First-principles data

An ordered monolayer of the alcohol C12H26O (R-OH → RO* + H*, R = dodecyl, H* on a surface anion) on clean monoclinic HfO<sub>2</sub>(001) (3.79 molecules/nm², 1 per cell) was studied in BEEF-vdW on rev-vdW-DF2 geometries (remark: not checked against measurements), where its reaction energy per molecule (from the uncoated surface and the gas, negative if favourable) equals -2.23 eV.
Within LAK on r2SCAN geometries, an O atom (bonded to 2 In and 2 Zn; 3.17 Å from the defect) at an O vacancy holding one H (charge +1; as H on metal; the missing O was bonded to 1 In, 1 Ga and 1 Zn; nearest metals In at 2.0 Å, Zn at 2.0 Å, Ga at 3.4 Å, In at 3.6 Å and Zn at 4.1 Å) in amorphous InGaZnO4 of low density (4.75 g/cm³) (remark: such values missed their lab check; a learned potential made the glass) is found to have a quadrupole coupling C_Q of ¹⁷O of 1.37 MHz.